Simulation summary

B2 In1 N3 (Cmc2$_1$, no. 36), -0.75% biaxial strain parallel to (100); PBE0@PBE; computed smallest direct gap 2.995 eV
ZrTi$_3$O$_8$ (zirconium titanium oxide) (Cm, no. 8), -2% biaxial strain parallel to (100); PBE; length of lattice vector a 12.77 Å; b lattice parameter 3.750 Å; c-axis length 6.598 Å; density ρ 3.970 g/cm3; average nearest-neighbor distance 1.879 Å; shortest O–neighbor distance in the first coordination shell 1.746 Å
Ge1 N8 Si4 Sn1 (P1, no. 1), -1.2% strain applied along the [100] axis; SevenNet-l3i5 (machine-learned potential); volume per atom 10.9 Å3/atom
intermetallic Ru$_2$Ni$_2$CuAl$_5$ (P2/m, no. 10); rev-vdW-DF2; electronic density of states near the Fermi level (within about 0.2 eV) 0.352 states/eV per atom